Computed values

Crystal	Case	Functional	Remark	Result
inward diffusion of O at the Si/Ti-terminated C54-TiSi2(131) surface	axes a < b < c, the most weakly bound atom of an adsorbed layer of 5.4 O atoms/nm² (4 per cell), with the others left on the surface, from its most stable site up to 2.15 Å deep to that 2.15 to 4.3 Å deep	rev-vdW-DF2	not checked against measurements; metastable, as a structure with another adatom moved lies lower	ZPE-uncorrected overall barrier 0.93 eV; ZPE correction to the activation energy -0.01 eV; kinetic prefactor (300 °C) 5.8e+12 s⁻¹
migration of the F atom from a deeper site toward the Al-terminated (100) surface of NiAl	F areal density 1.5 nm⁻², from the energetically preferred site 2.15–4.3 Å below the surface to that in the top 2.15 Å	RPBE on rescaled rev-vdW-DF2 geometries	not checked against measurements	ZPE-uncorrected overall barrier 0.11 eV